{"formula": "single H₂ molecule on a free-standing nanoporous h-BN monolayer (one N and its three nearest neighbours removed, 6 pore-edge atoms substituted by O)", "xc": "r²SCAN+rVV10", "remark": "r2SCAN+rVV10 missed its lab check on the few such cases measured", "energy relative to the free gas (at the transition state for passing through) [eV]": 0.235, "adsorption energy (in its physisorption well, negative if bound) [eV]": -0.072, "barrier to pass through the sheet from its physisorption well [eV]": 0.31}
{"formula": "single H₂O molecule on suspended graphene with a one-ring hexavacancy whose 6 edge carbons are substituted by nitrogen", "xc": "rev-vdW-DF2 on r²SCAN+rVV10 geometries", "remark": "r2SCAN+rVV10 missed its lab check on the few such cases measured; may not be converged; one such state, which may not be the lowest", "energy relative to the free gas (dissociated and chemisorbed) [eV]": -0.060}
{"formula": "one H2 molecule on free-standing monolayer 1H-MoS2 with one S vacancy in the upper face", "xc": "RPBE-D3(0) on r²SCAN+rVV10 geometries", "remark": "r2SCAN+rVV10 missed its lab check on the few such cases measured; one such state, which may not be the lowest", "energy relative to the free gas (dissociated and chemisorbed) [eV]": -0.165}